Simulation summary

Sc7CCl12 (space group R-3, rhombohedral), at 8 GPa by LDA -> density of states within about 0.4 eV of the Fermi level 0.318 states/eV per atom